First-principles data

Formula & Space group & Case & Functional & Remark & Average lattice thermal conductivity at 300 K (BTE, r2SCAN+U) with the atomic mass of one element changed [W m⁻¹ K⁻¹] & κ$_L$ along the highest-κ$_L$ direction with one element's mass modified (BTE, r²SCAN+U, 300 K) [W m⁻¹ K⁻¹] & Lattice thermal conductivity along the least conductive direction at 300 K (BTE, r2SCAN+U, atomic mass of one element modified) [W m⁻¹ K⁻¹] & max/min anisotropy of κ$_{lat}$ at 300 K from the r2SCAN+U phonon BTE with mass substitution on one element & Average isotopically pure lattice thermal conductivity at 300 K (BTE, r2SCAN+U, atomic mass of one element modified) [W m⁻¹ K⁻¹] & r²SCAN+U phonon BTE thermal conductivity in the a direction at 300 K with a modified mass for one atomic species [W m⁻¹ K⁻¹] \\
\hline
BiNi$_2$BP$_2$O$_{10}$ & P2$_1$/m & temperature: 300, grain: 20, mass of: Bi, mass: 59.0 & Boltzmann equation in r2SCAN+U, with Bi's mass set to 59 & without scattering by spins & 3.83 & 4.29 & 3.14 & 1.37 & 3.86 & 4.23 \\